An O atom (neighbours In at 2.04 Å (which has 4 O), In at 2.12 Å (5 O), In at 2.21 Å (6 O), In at 2.35 Å (6 O)) in a-InGaZnO (In:Ga:Zn = 2:1:1) (pristine, quenched model 6, 1 eV broadening, energies calibrated against the measured ZnO peak) was studied in r²SCAN with a full core hole (remark: not checked against measurements; a learned potential made the glass), where its O K-edge XANES peak height (absolute cross section, peak 1 of 2) equals 0.84 Mb and its oxygen K-edge photoabsorption cross section at peak 2 of 2 equals 0.99 Mb.